Computed values

| Formula | Functional | Shear modulus [GPa] | Young's modulus [GPa] |
|---|---|---|---|
| α-NaFeO2-type BiKS₂ | r²SCAN+rVV10 | 27 | 67 |